First-principles data

Q: What does r²SCAN give for the (11-20) Cd$_2$Th surface [P6/mmm] (slab thickness = 7.5 Å)?
A: The mean distance to the nearest neighbour is 3.090 Å, the distance between the film's outermost nuclei is 5.376 Å and the shortest distance between two atoms is 2.952 Å.

Task: estimate the GGA-PBEsol result for the (010) N$_3$Nb$_2$Ta surface [Amm2] (slab thickness = 8.8 Å).
Answer: mean distance to the nearest neighbour 2.141 Å, distance between the film's outermost nuclei 7.182 Å and shortest distance between two atoms 2.037 Å

Task: estimate the GGA-PBEsol result for the (010) CGeSi$_3$ surface [Cm] (slab thickness = 3.5 Å).
Answer: mean distance to the nearest neighbour 1.964 Å, distance between the film's outermost nuclei 3.825 Å and shortest distance between two atoms 1.782 Å

Task: estimate the rVV10 result for a sheet of GeSb2Se2Te2 [R3m] (1 layer).
Answer: mean distance to the nearest neighbour 2.929 Å, height between the outermost atoms 11.00 Å and lattice constant a 4.181 Å

Q: What does DFT-LDA give for the (010) Cd$_2$STe$_2$Zn surface [Imm2] (slab thickness = 6.5 Å)?
A: The mean distance to the nearest neighbour is 2.542 Å, the distance between the film's outermost nuclei is 4.946 Å and the shortest distance between two atoms is 2.345 Å.

Task: estimate the GGA-PBE result for the (10-10) wurtzite cadmium(II) telluride surface [P6$_3$mc] (slab thickness = 4.0 Å).
Answer: mean distance to the nearest neighbour 2.798 Å, distance between the film's outermost nuclei 2.093 Å and shortest distance between two atoms 2.798 Å

Task: estimate the PBE+D3(BJ) result for a nanosheet of tantalum(IV) selenide [P6$_3$/mmc] (2-layer).
Answer: mean distance to the nearest neighbour 2.597 Å, height between the outermost atoms 9.732 Å and mean spacing of the layers 6.361 Å

Task: estimate the GGA-PBEsol result for the (11-20) NiRu$_2$ surface [P-3m1] (slab thickness = 5.3 Å).
Answer: mean distance to the nearest neighbour 2.459 Å, distance between the film's outermost nuclei 3.651 Å and shortest distance between two atoms 2.440 Å

Q: What does GGA-PBEsol give for the (110) Co$_2$Rh$_2$Ru surface [I4/mmm] (slab thickness = 5.6 Å)?
A: The mean distance to the nearest neighbour is 2.457 Å, the distance between the film's outermost nuclei is 3.710 Å and the shortest distance between two atoms is 2.300 Å.

Task: estimate the PBE+D3(BJ) result for a nanosheet of PtS$_4$Sn [P2/m] (layer number N = 1).
Answer: mean distance to the nearest neighbour 2.430 Å, height between the outermost atoms 2.827 Å, lattice constant a 3.607 Å and lattice constant b 6.231 Å

Task: estimate the DFT-LDA result for the (010) ordered Sn$_{0.5}$Ge$_{0.5}$Te surface [Cm] (slab thickness = 6.4 Å) (remark: doubtful).
Answer: mean distance to the nearest neighbour 2.743 Å

Q: What does GGA-PBEsol give for the (11-20) AlInN$_3$Sc surface [P3m1] (slab thickness = 4.7 Å)?
A: The mean distance to the nearest neighbour is 2.088 Å, the distance between the film's outermost nuclei is 3.421 Å and the shortest distance between two atoms is 1.952 Å.

Q: What does GGA-PBEsol give for the (100) nickel monosilicide surface [Pmmn] (slab thickness = 10.4 Å)?
A: The mean distance to the nearest neighbour is 2.303 Å, the distance between the film's outermost nuclei is 8.776 Å and the shortest distance between two atoms is 2.236 Å.

Q: What does GGA-PBE give for the (100) CoCu surface [C2/m] (slab thickness = 12.3 Å)?
A: The mean distance to the nearest neighbour is 2.442 Å, the distance between the film's outermost nuclei is 10.46 Å and the shortest distance between two atoms is 2.371 Å.

Task: estimate the GGA-PBE result for the (100) surface of LiFeAs [P4/nmm] (7.6 Å film).
Answer: mean distance to the nearest neighbour 2.422 Å, distance between the film's outermost nuclei 5.884 Å and shortest distance between two atoms 2.322 Å

Task: estimate the GGA-PBEsol result for the (0001) rhombohedral diindium trioxide surface (slab thickness = 4.8 Å).
Answer: mean distance to the nearest neighbour 2.032 Å, distance between the film's outermost nuclei 3.123 Å and shortest distance between two atoms 2.000 Å

Q: What does GGA-PBEsol give for a slab model of the (100) surface of ordered In$_{0.5}$Ga$_{0.5}$As (~12 Å slab cut parallel to {11-20} of the hexagonal parent structure, with Sb occupying the outermost As sites)?
A: The mean distance to the nearest neighbour is 2.499 Å, the height between the outermost atoms is 11.62 Å and the distance from a replaced site to the nearest atom of the rest of the film is 2.608 Å.

Q: What does GGA-PBE give for the (111) cuprite-type disilver oxide surface (slab thickness = 5.6 Å)?
A: The mean distance to the nearest neighbour is 2.081 Å, the distance between the film's outermost nuclei is 4.288 Å and the shortest distance between two atoms is 2.049 Å.

Q: What does GGA-PBE give for the (100) θ-Al$_2$Cu surface (slab thickness = 6.1 Å)?
A: The mean distance to the nearest neighbour is 2.523 Å, the distance between the film's outermost nuclei is 4.697 Å and the shortest distance between two atoms is 2.443 Å.

Task: estimate the GGA-PBEsol result for the (0001) Ba$_3$GaN$_3$ surface [P6$_3$/m] (slab thickness = 11.4 Å).
Answer: mean distance to the nearest neighbour 2.228 Å, distance between the film's outermost nuclei 8.540 Å and shortest distance between two atoms 1.915 Å

Task: estimate the GGA-PBEsol result for the (100) titanium(IV) oxide-II surface (slab thickness = 9.1 Å).
Answer: mean distance to the nearest neighbour 1.837 Å, distance between the film's outermost nuclei 8.854 Å and shortest distance between two atoms 1.769 Å

Task: estimate the GGA-PBEsol result for the (110) half-Heusler AuLuSn surface (slab thickness = 11.6 Å).
Answer: mean distance to the nearest neighbour 2.815 Å, distance between the film's outermost nuclei 9.718 Å and shortest distance between two atoms 2.746 Å

Task: estimate the GGA-PBE result for a (11-20) film of Sb (about 9 Å thick, with Sn for the outermost Sb).
Answer: mean distance to the nearest neighbour 2.945 Å, height between the outermost atoms 6.446 Å and distance from a replaced site to the nearest atom of the rest of the film 2.945 Å

Task: estimate the GGA-PBE result for the (001) RhRu surface [C2/m] (slab thickness = 4.6 Å).
Answer: mean distance to the nearest neighbour 2.560 Å, distance between the film's outermost nuclei 3.265 Å and shortest distance between two atoms 2.560 Å